According to r2SCAN, a Zn atom (bonded to 4 O; 3.98 Å from the defect) at an O vacancy holding one H (charge +1; as H on metal; the missing O was bonded to 3 Ga and 1 Zn; nearest metals Ga at 2.1 Å, Zn at 2.2 Å, Ga at 2.4 Å, Ga at 2.5 Å and Ga at 3.1 Å) in low-density amorphous InGaZnO4 (5.53 g/cm³) (remark: not checked against measurements; a learned potential made the glass; the structure isn't a minimum in HSE06; without the cell's charged background, about 0.2 eV higher per unit of positive charge; with the core hole its sign may differ) has an initial-state Zn 1s core-level shift (CLS) from the mean Zn binding energy in the defect-free film of 0.23 eV and an initial-state ΔBE(Zn 1s) vs. the same atom without the defect of 0.21 eV.